DFT results

## MnRu3Si4 (space group P21)
r2SCAN meta-GGA results
ρ_calc: 7.59 g cm⁻³
formation energy with respect to competing phases: 23 meV per atom
cohesive energy of the solid: 5.67 eV/atom
density of states at the Fermi energy: 0.19 per eV per atom

## Mn2VTe5 (space group Cc)
r2SCAN+rVV10 results
ρ_calc: 6.38 g cm⁻³
formation energy with respect to competing phases: 27 meV per atom
cohesive energy of the solid: 3.52 eV/atom
density of states at the Fermi energy: 0.03 per eV per atom

## monoclinic Mn4 N3 (space group P21, no. 4)
r2SCAN meta-GGA results
ρ_calc: 5.97 g cm⁻³
formation energy with respect to competing phases: 112 meV per atom
cohesive energy of the solid: 4.37 eV/atom
density of states at the Fermi energy: 0.03 per eV per atom

## rhombohedral Cr2 F9 In1 O3 W2 (space group R32, no. 155)
r2SCAN+U results
ρ_calc: 5.86 g cm⁻³
formation energy with respect to competing phases: 170 meV per atom

## monoclinic Hf1 N4 Ti2 (space group C2/m, no. 12)
r2SCAN meta-GGA results
ρ_calc: 6.03 g cm⁻³
formation energy with respect to competing phases: 11 meV per atom
cohesive energy of the solid: 6.73 eV/atom

## monoclinic S3 Sn1 (space group P21/m, no. 11)
r2SCAN+rVV10 results
ρ_calc: 2.74 g cm⁻³
formation energy with respect to competing phases: 58 meV per atom
cohesive energy of the solid: 3.51 eV/atom

## orthorhombic S3 Sc2 (space group Fddd, no. 70)
r2SCAN meta-GGA results
ρ_calc: 2.89 g cm⁻³
formation energy with respect to competing phases: -126 meV per atom
cohesive energy of the solid: 5.58 eV/atom
experimental value: density = 2.91 g/cm³ (orthorhombic, 298 K), cohesive energy = 5.71 eV per atom (heats of formation)

## MgZnNiPtS4 (space group Pm)
r2SCAN+rVV10 results
ρ_calc: 5.62 g cm⁻³
formation energy with respect to competing phases: 69 meV per atom
cohesive energy of the solid: 4.21 eV/atom
density of states at the Fermi energy: 0.07 per eV per atom

## orthorhombic Mg2 O4 Si1 (space group Pnma, no. 62)
r2SCAN meta-GGA results
ρ_calc: 3.64 g cm⁻³
formation energy with respect to competing phases: 280 meV per atom
cohesive energy of the solid: 5.58 eV/atom
experimental value: density = 3.222 g/cm³ (forsterite, 298 K, specific gravity)

## trigonal Co1 Cr4 Te8 (space group P-3m1, no. 164)
r2SCANh results
ρ_calc: 6.50 g cm⁻³

## Mo5P3 (space group Pmmn)
r2SCAN+rVV10 results
ρ_calc: 8.11 g cm⁻³
formation energy with respect to competing phases: 71 meV per atom
cohesive energy of the solid: 5.56 eV/atom
density of states at the Fermi energy: 0.48 per eV per atom

## orthorhombic Au2 Ru1 Se3 (space group Pca21, no. 29)
r2SCAN+rVV10 results
ρ_calc: 10.72 g cm⁻³
formation energy with respect to competing phases: 186 meV per atom
cohesive energy of the solid: 3.86 eV/atom
density of states at the Fermi energy: 0.32 per eV per atom